crystal, space group, system, functional, remark, surface energy [J/m2]
Sr2TiTaO6, I4/m, (100) surface, r2SCAN+D3, -, 1.71
rhombohedral Pd3GeO8, R-3m, (0001) slab, r2SCAN, -, 1.47
L11 PtCu, -, (02-21) slab, r2SCAN, -, 1.95
tetragonal Li4CuZnGe2, P-4m2, "(101) slab, another cut of the same face", r2SCAN+rVV10, -, 0.99
trigonal LaCu2BS4, P3121, (11-21) slab, r2SCAN, -, 0.69
BeGaAsTe, Pmn21, (120) surface, r2SCAN+rVV10, -, 0.65
rhombohedral SrHg3Ti4O12, R-3, (01-12) slab, r2SCAN, -, 1.06
rhombohedral LaYCS, R3m, (11-20) slab, r2SCAN, -, 1.29
FeCoGe2, P21, (10-2) surface, r2SCAN, -, 1.20
WNiB2, C2/m, "(100) surface, no spin", r2SCAN, -, 2.46
cubic La6Ni6P16S, I-43m, "(310) slab, non-spin-polarized", r2SCAN, -, 1.20
orthorhombic MgCdSb4, F222, (010) slab, r2SCAN+rVV10, -, 0.58
orthorhombic HfSn2S4, Pnma, (100) slab, r2SCAN+rVV10, -, 0.38
orthorhombic SrIrO3, Cmcm, (010) slab, r2SCAN, -, 1.47
Sr2CaGa8, Immm, (103) surface, r2SCAN, -, 0.83
triclinic SiPF7, P1, (1-10) slab, r2SCAN+rVV10, -, 0.09
tetragonal PdAl2O4, I-42d, (100) slab, r2SCAN, -, 1.48
WMo3Se2S6, P3m1, (11-20) surface, r2SCAN+rVV10, -, 2.04
Pb2BiSn2PTe4, Cm, (101) surface, r2SCAN, -, 0.25
BaSn4, Cmcm, (150) surface, r2SCAN, -, 0.36
monoclinic PbSn2GeTe4, Cm, (31-1) slab, r2SCAN+rVV10, -, 0.34
tetragonal Ba2Pd, P4/mmm, (001) slab, PBEsol, -, 0.40
monoclinic SOF2, Cm, (11-2) slab, r2SCAN+rVV10, perhaps lowered by a distortion, 0.42
orthorhombic Pd4CdSi3, Pmn21, (210) slab, r2SCAN, -, 0.99
cubic Ta3Nb, Pm-3n, (110) slab, r2SCAN, -, 2.47
orthorhombic KZnInSbAs, Pnma, (102) slab, r2SCAN+rVV10, -, 0.58
tetragonal CuBe2GaTe4, I-4, (103) slab, r2SCAN, -, 0.50
orthorhombic LaPd4Ag, Cmmm, (110) slab, r2SCAN, -, 1.33
antifluorite Be2B, -, (211) slab, r2SCAN, -, 1.72
Ca5Sm2Rh, R-3m, (0001) surface, r2SCAN, -, 0.46
orthorhombic Ba3Ag4Ga4, Immm, (110) slab, r2SCAN, -, 0.64
orthorhombic Al4AsP3, Amm2, (124) slab, r2SCAN+rVV10, -, 1.11